| Crystal | Symmetry | System | Method | Remark | Result |
|---|---|---|---|---|---|
| Cu | Fm-3m | Co-Mn pair (Co on Cu's site and Mn on Cu's site), 108-site supercell, 2.56 Å apart, on lattice sites 2.53 Å apart, sharing 4 host neighbours, parallel moments | r2SCAN | - | nearest Mn–Cu separation 2.56 Å; off-centre shift of manganese relative to its lattice site 0.01 Å |
| SnSSe (Se-Sn-S from the bottom) on ZrSe2 bilayer with the ZrSe2 layer on AbC and the SnSSe layer on CbA sites | - | stacking listed bottom to top, anions in uppercase, layers strained to a common in-plane lattice constant | LDA | not checked against measurements; rough, as the gap is nearly or fully closed | E_tot − E_tot(AbC AcB stacking) 85.79 meV per unit cell; distance from the top atomic plane of the lower layer to the bottom atomic plane of the upper layer 3.504 Å; potential step (top vacuum minus bottom vacuum) -164.2 mV |
| acac adlayer on mixed Al/Ru-terminated RuAl(110) | - | 1.77 nm² cell, acac: acetylacetonate | rev-vdW-DF2 | a forced packing, past saturation | electron work function at a surface coverage of 3.9 nm⁻² 3.26 eV; adsorbate Bader charge, averaged over the adlayer, at 3.9 adsorbates/nm² -1.41 e |
| the reaction CH3OH* → CH2OH* + H* on Rh(211) precovered with 1.7 acac per nm² | - | 1.78 nm² cell, acac: acetylacetonate | harmonic transition-state theory on RPBE//rev-vdW-DF2 | the barrier may be too high, as the path starts above the reactants' lowest state | log10 k_fwd (s⁻¹) at 200 °C 6.6; log10 k_fwd (s⁻¹) at 300 °C 7.8; log10 k_fwd (s⁻¹) at 400 °C 8.6; log10 k_b (s⁻¹ per site, unit coverages) at 300 °C 8.1 |
| B solute atom at the [001] symmetric tilt Σ5 (210) grain boundary in face-centred cubic Au | - | 1 solute atom per 0.76 nm² | r2SCAN | this method missed its lab check | lowest segregation energy, referenced to an interstitial site in bulk Au (negative values favour segregation) -0.71 eV |
| interstitial H in amorphous In-Ga oxide (In:Ga = 1:1) | - | 180-atom sample no. 5 | HISS + transition-state theory with r2SCAN prefactors | a learned potential made the glass; the activation energy is too high, to judge by measurements | log10 of the diffusion prefactor in cm²/s (charge +1, 100 to 400 °C) -0.6 |
| indium phosphide | - | Ni interstitial, net charge: +1, unpaired electrons: 1 | PBEsol | its small supercell probably lowers the symmetry; from a small supercell, whose images affect the defect strongly; sensitive to a small gap between the defect's levels | on-site force constant of Ni along the softest direction 2.3 eV/Å²; middle eigenvalue of the on-site force-constant matrix of Ni 4.2 eV/Å²; on-site force constant of Ni along the stiffest direction 7.4 eV/Å² |
| clean nickel (111) surface | - | ordered monolayer of the carboxylic acid C9H18O2 (R-COOH → RCOO* + ½ H2, R = octyl) | r2SCAN+rVV10 on rev-vdW-DF2 geometries | not checked against measurements; a small difference, which magnifies errors | energy change per molecule added on taking the packing density from 3.85 to 4.81 per nm² (negative if energy is released) -1.7 eV; energy change per molecule added on taking the packing density from 4.81 to 5.50 per nm² (negative if energy is released) -1.7 eV |